Formula, System, Functional, Remark, Reaction threshold energy from thermochemistry at 0 K [eV]
the gas-phase dissociative electron attachment e⁻ + SnCl(NMe2) → SnCl + NMe2⁻, -, B2GP-PLYP-D3(BJ)//ωB97X-D3(BJ), not checked against measurements, 2.40
the gas-phase dissociative electron attachment e⁻ + GeF2(OH) → GeF(OH)⁻ + F, -, B2GP-PLYP-D3(BJ)//ωB97X-D3(BJ), not checked against measurements, 2.58
gas-phase dissociative ionization e⁻ + La(vinyl)Cl2 → LaCl2 + C2H3⁺ + 2 e⁻, -, PBE0-D3(BJ)//ωB97X-D3(BJ), not checked against measurements, 12.02
"O⁻ formation from gaseous WO₂I by electron-induced ion-pair dissociation, leaving WOI⁺", -, ωB97M-V//ωB97X-D3(BJ), not checked against measurements, 13.74
gas-phase dissociative ionization e⁻ + C3H6 → allyl⁺ + H + 2 e⁻, "parent molecule: propene, allyl: allyl radical", CCSD(T)//ωB97X-D3(BJ), -, 11.81
the gas-phase dissociative electron attachment e⁻ + FeI(CO)4 → Fe(CO)4⁻ + I, -, B2GP-PLYP-D3(BJ)//ωB97X-D3(BJ), not checked against measurements; spin-contaminated, 0.28
"Cl⁻ formation from gaseous ReO₂Cl₂ by electron-induced ion-pair dissociation, leaving ReO₂Cl⁺", -, CCSD(T)//ωB97X-D3(BJ), not checked against measurements; some of this molecule's thresholds have a large triples correction, 9.36
electron attachment to an isolated La(OH)₂ molecule with dissociation into neutral La(OH) and the OH⁻ anion, -, r2SCAN-D4//ωB97X-D3(BJ), not checked against measurements, 3.50
the gas-phase dissociative ionization e⁻ + ZrCl3(acac) → ZrCl3 + acac⁺ (rearranged) + 2 e⁻, acac: acetylacetonato, ωB97M-V//ωB97X-D3(BJ), not checked against measurements, 13.42
gas-phase dissociative ionization e⁻ + VCp2 → VCp + Cp⁺ + 2 e⁻, -, r2SCAN-D4//ωB97X-D3(BJ), not checked against measurements, 13.17
gas-phase dissociative ionization e⁻ + ScH(vinyl)2 → Sc(vinyl)2⁺ + H + 2 e⁻, -, CCSD(T)//ωB97X-D3(BJ), not checked against measurements, 8.82
"I⁻ formation from gaseous CHFClI by electron-induced ion-pair dissociation, leaving CHFCl⁺", -, PBE0-D3(BJ)//ωB97X-D3(BJ), not checked against measurements, 7.54
gas-phase ion-pair formation e⁻ + MoOCl(OMe) → MoCl(OMe)⁺ + O⁻ + e⁻, -, B2GP-PLYP-D3(BJ)//ωB97X-D3(BJ), not checked against measurements, 12.85
gas-phase dissociative electron attachment e⁻ + CoCp(OH2) → CoCp⁻ + H2O, -, ωB97M-V//ωB97X-D3(BJ), not checked against measurements; a structure keeps a stray imaginary mode, 0.15
the gas-phase dissociative ionization e⁻ + ZrF(OH)3 → ZrF(OH)2 + OH⁺ + 2 e⁻, -, CCSD(T)//ωB97X-D3(BJ), not checked against measurements, 18.40
the gas-phase dissociative electron attachment e⁻ + Nb(O)Me3 → NbMe3 + O⁻, -, r2SCAN-D4//ωB97X-D3(BJ), not checked against measurements, 6.67